DFT results

Al2Na2SSe3 (C2, monoclinic), Sb incorporated on the S sublattice, 1 in 6
functional: MACE-MPA-0 (machine-learned potential)
substitution energy: 2.9 eV